First-principles data

With DFT-r2SCAN, we obtain for GaRh<sub>5</sub>Hf<sub>2</sub>B<sub>2</sub> (space group P4/mbm) a mean Bader basin volume (Hf) of 12.2 Å³, a mean Bader basin volume (Rh) of 16.2 Å³, a mean Bader basin volume (Ga) of 12.3 Å³ and a mean Bader basin volume (B) of 7.7 Å³.
Calculations on AgFeSe<sub>2</sub>O<sub>6</sub> (space group Pna2<sub>1</sub>) with r2SCAN+U yield a mean Bader charge (Ag) of 0.72 e, a mean Bader charge (Fe) of 1.99 e, a mean Bader charge (Se) of 2.07 e and a mean Bader charge (O) of -1.14 e.
With DFT-r2SCAN, we obtain for Mn<sub>12</sub>P<sub>7</sub> (space group P-6) a mean Bader charge (Mn) of 0.64 e and a mean Bader charge (P) of -1.09 e.
With r2SCAN+U, we obtain for CrFe<sub>2</sub>O<sub>4</sub> (space group P4<sub>1</sub>) a bulk over shear modulus of 2.75, a longitudinal sound speed of 7.56 km/s, a transverse sound speed of 3.74 km/s, a mean sound speed of 4.20 km/s, a Debye temperature of 569 K and a minimum lattice thermal conductivity of 1.7 W/(m K).
With DFT-r2SCAN, we obtain for Al<sub>2</sub>Ni<sub>6</sub>Y<sub>3</sub> (space group Im-3m) an interband ε2 (3 eV) of 11 and an interband ε2 (5 eV) of 5.8.
With DFT-r2SCAN, we obtain for SnCuCa (space group P-6m2) a field gradient Vzz (Ca) of -0.35 ×10²¹ V/m², a field gradient's asymmetry (Ca) of 0.00, a quadrupole coupling size (Ca) of 0.340 MHz, a highest NQR line (Ca) of 0.073 MHz, a field gradient Vzz (Cu) of 8.03 ×10²¹ V/m² and a field gradient's asymmetry (Cu) of 0.00.
Calculations on tetragonal WSi<sub>2</sub> (space group I4/mmm) with DFT-r2SCAN yield a states at the Fermi level per eV per atom of its element (W 5d) of 0.13 and a states at the Fermi level per eV per atom of its element (Si 3p) of 0.029.
With DFT-r2SCAN, we obtain for NbHfAs<sub>2</sub>Te<sub>2</sub> (space group Imm2) an interband ε2 (0.5 eV) of 8.1, an interband ε2 (0.75 eV) of 8.2, an interband ε2 (1 eV) of 10, an interband ε2 (1.25 eV) of 11, an interband ε2 (1.5 eV) of 12 and an interband ε2 (2 eV) of 14.
Calculations on Rb2TlNi3F12 (space group R-3m) with DFT-HSE06 yield a calculated band gap of 0.00 eV.
With DFT-r2SCAN, we obtain for NiWZr<sub>2</sub> (space group P4/mmm) an interband ε2 (3 eV) of 15 and an interband ε2 (5 eV) of 14.
With r2SCAN+rVV10, we obtain for In<sub>3</sub>Na<sub>4</sub>SbSe<sub>8</sub> (space group R-3m) an energy above hull of 13 meV/atom, a cohesive energy of 3.24 eV/atom, a density of 5.12 g/cm³ and a formation energy with spin-orbit coupling of -0.932 eV/atom.
With r2SCAN+rVV10, we obtain for ordered Mg<sub>0.5</sub>Hg<sub>0.5</sub>Se<sub>0.5</sub>S<sub>0.5</sub> (space group R3m) a field gradient Vzz (Mg) of 0.55 ×10²¹ V/m², a field gradient's asymmetry (Mg) of 0.00, a quadrupole coupling size (Mg) of 2.64 MHz, a highest NQR line (Mg) of 0.791 MHz, a field gradient Vzz (Se) of -6.94 ×10²¹ V/m² and a field gradient's asymmetry (Se) of 0.00.